Calculated properties

Calculations on a hydroxyl's O at interstitial H (charge +1) in a-InGaZnO (In:Ga:Zn = 2:1:2) with LAK with a full core hole on r2SCAN geometries (remark: such values missed their lab check; a learned potential made the glass; some sites aren't minima in HSE06; some sites include a lasting rearrangement of the glass) yield a 1σ spread in the O K-edge centroid shift across 28 sites of 0.25 eV, a shift of the O K-edge absorption centroid relative to the same atom without the defect, mean over the 4 sites bonded to 2 In of 0.97 eV, an O K-edge absorption centroid shift relative to the same atom without the defect, averaged over the 3 sites coordinated by 2 In and 1 Ga of 1.17 eV, an O K-edge absorption centroid shift relative to the same atom without the defect, averaged over the 6 sites coordinated by 2 In and 1 Zn of 1.16 eV, an O K-edge absorption centroid shift relative to the same atom without the defect, averaged over the 4 sites coordinated by 1 In and 1 Zn of 0.93 eV and an O K-edge absorption centroid shift relative to the same atom without the defect, averaged over the 4 sites coordinated by 1 In and 2 Zn of 0.72 eV.